## UZr23CO23N16 in Pm
r²SCANh results
magnetic moment per atom: 0.0 μ_B/atom